Simulation summary

compound & space group & functional & result \\
\hline
Li$_4$BaSe$_2$I$_2$ & P4/mmm & DFT (PBEsol) & crystallographic density D$_x$ 3.659 g/cm³; average nearest-neighbor distance 2.731 angstrom; length of lattice vector a 4.793 angstrom; unit-cell parameter c 11.40 angstrom; average of the 6 shortest interatomic distances from the Ba site 3.301 angstrom \\
KLaNb2O6 & P4/mmm & DFT (PBE) & crystallographic density D$_x$ 5.722 g/cm³; average nearest-neighbor distance 2.183 angstrom; length of lattice vector a 4.071 angstrom; unit-cell parameter c 8.052 angstrom; average of the 6 shortest interatomic distances from the Nb site 2.032 angstrom \\